First-principles data

the product complex of the gas-phase protolysis Rh(cod)Cp + PH3 → Rh(PH2)(cod) + CpH, singlet; cod: 1,5-cyclooctadiene / ωB97X-D3(BJ) / Rh–C separation for the bond that undergoes scission in the reaction 2.14 Å / rhodium-carbon bond order from Mayer analysis for the bond that the reaction breaks 2.32 / H–P separation for the bond that undergoes scission in the reaction 2.52 Å / hydrogen-phosphorus bond order from Mayer analysis for the bond that the reaction breaks 0.00 / r_Rh–P (bond formed during the reaction) 2.42 Å / Rh–P Mayer BO (bond made in the reaction) 0.85